DFT results

Within r²SCAN, Nb2Mo7RuB10 in #1 is found to have an atomic volume of 10 Å³ per atom.
Within r2SCAN+rVV10, In2Se2S in #109 is found to have a computed energy gap of 1.8 eV.
an ordered Cs0.5Li0.5Zn6Al(0001) slab in #189 was studied in r2SCAN+rVV10, where its surface energy equals 0.4 J/m2.
Within r²SCAN, benitoite-type BaSi4O9 is found to have a G of 82 GPa and a Young's modulus of elasticity of 207 GPa.
Within r2SCAN+rVV10, a Ca4AgAsSe2(001) slab in #139 is found to have a surface energy of 0.6 J/m2.
Within a learned potential, on slabs that it relaxed and DFT didn't, Y3Zr3AuBi2 in #189 (face: (0 0 1)) is found to have an average surface energy of the equilibrium crystal shape from slabs relaxed with a machine-learned potential rather than DFT of 1.36 J/m2, a Wulff area fraction of the main facet family from slabs relaxed with a machine-learning potential but not with DFT of 42 %, a flatness of the Wulff construction from slabs optimized with a machine-learned interatomic potential and not with DFT of 1, an elongation of the equilibrium crystal shape from slabs relaxed with a machine-learned potential rather than DFT of 1.15, a sphericity of the equilibrium crystal shape from slabs relaxed with a machine-learning potential rather than DFT of 0.96 and an A({001})/A_total in the Wulff construction (slabs relaxed by MLIP only, not DFT) of 2 %.
Within r2SCAN+rVV10, Ta4V2Re4O29 in #155 is found to have an atomic volume of 13 Å³ per atom.
Within r²SCAN, Y15Ge32 in #150 is found to have an atomic volume of 22 Å³ per atom.
Within r2SCAN+rVV10, Nb4XeF22 in P1 is found to have an atomic volume of 15 Å³ per atom.
Within r²SCAN, a Ho8Ga15Sb(11-22) slab in #187 is found to have a surface energy of 1.1 J/m2.
Within r²SCAN, Mg2ZnO3 in #71 is found to have a magnetic moment per atom of 0.0 Bohr magnetons per atom.
Within the study of a defect (r2SCAN+rVV10, against HSE06's band edges, with one trapped carrier's self-interaction removed), the point defect As(Se) in GaSeI in #29 is found to have an E_form (mid-gap Fermi level, growth conditions favoring the defect) of 0.41 eV.
Within r²SCAN, CaMg4O5 in #166 is found to have a G of 113 GPa and a Young's modulus of elasticity of 271 GPa.
Within GGA-PBEsol, KTh2Te2Se in #164 is found to have a formation energy of -1.4 eV per atom.
Ca4CdO5 in #87 was studied in r2SCAN+rVV10, where its crystal density equals 4.35 g/cc, its decomposition energy (negative if stable) equals 0 meV per atom and its cohesion energy equals 5.34 eV per atom.
Within HSE, NpV2O6 in #12 is found to have an atomic volume of 12 Å³ per atom.